## B2 IrAl (space group Pm-3m), Cd substituting for Al, 1 in 16
SCAN results
remark: doubtful: it includes the strain energy of another functional's geometry
energy of substitution: 3.24 eV

## Mg$_2$Cu$_3$Zn (space group R$\bar{3}$m), indium on the zinc site ($\mathrm{In_{Zn}}$), 1-in-4 replacement
PET-OMat-S (machine-learned potential) results
energy of substitution: 0.44 eV

## In$_3$Al$_2$NAs$_4$ (space group Cm), gallium on the aluminum site ($\mathrm{Ga_{Al}}$) (site 2 of 2), 1-in-6 replacement
MACE-MPA-0+D3(BJ) (machine-learned potential) results
energy of substitution: 0.21 eV

## TaMoS2Se2 (space group P-6m2), P substituting for S, 1 in 8
r2SCAN+D3(BJ) results
energy of substitution: 2.22 eV